Simulation summary

Heusler Pd₂MnGe by r²SCAN -> net moment 1.08 μB/atom; vs observed: saturation moment per atom 0.8 μB
MgCd₄Te₅ (I-4m2, no. 119) by r²SCAN+rVV10 -> volume 34.4 Å³/atom
Bi₇Cu₁₆CrO₃₂ (C2, no. 5) by r²SCAN+U -> shear modulus 49 GPa, Young's modulus 133 GPa
Y2FeCrO6 (P21/c), (111) surface by r²SCAN+U -> adsorption energy of H on an anion -1.25 eV
hafnium tungstate (P2/c, no. 13), (010)-oriented surface by r²SCAN -> surface energy 0.36 J/m2
Sc₃SbS (Pnma, no. 62) by r²SCAN+rVV10 -> bulk modulus 87 GPa
ZnBe₁₅Te₈S₈ (C2, no. 5) by r²SCANh -> calculated band gap with spin-orbit coupling 2.98 eV, density 4.16 g/cm³, energy above competing phases 88 meV/atom
La₂Mg₃Ag₉ (C222, no. 21) by r²SCAN -> net moment 0.00 μB/atom